We ran r2SCAN+rVV10 on the band of the O-H stretch of hydrogen-bonded OH bonded to Si (one mode per cell) at the reacting site before the step O-H* + O-Ru(C5H5)* → (O)2Ru* + CpH (earlier: RuCp2 binds at O-H and loses Cp as CpH) on amorphous SiO2 surface carrying 4.1 × 10¹⁴ OH/cm² (1.5 nm² cell) (remark: such values missed their lab check in r2SCAN+rVV10; one small patch, and a learned potential made the glass; rough for a hydrogen-bonded group) and found that its 0→1 transition wavenumber (Morse oscillator estimate) is 3266 1/cm.
We ran r2SCAN+rVV10 on the band of the O-H stretch of hydrogen-bonded OH bonded to two Al (the lower in wavenumber of 2 such; one mode per cell) at the reacting site after the step O-SiMe3* + ZnEt2 → O-ZnEt* + SiMe3Et (earlier: SiMe3(NMe2) binds at O-H and loses NMe2 as HNMe2) on hydroxylated α-Al2O3(0001) with a bridging OH density of 15.3 nm⁻² (1.4 nm² cell) (remark: such values missed their lab check in r2SCAN+rVV10; the product may have lower forms; rough for a hydrogen-bonded group) and found that its 0→1 transition wavenumber (Morse oscillator estimate) is 3277 1/cm.